InN₄Sc₃ [C2/m], C2/m atomic arrangement with 38% mixed pairs by PBEsol → energy difference ΔE with respect to the C2/m arrangement having 46% dissimilar-atom pairs -0.371 meV atom⁻¹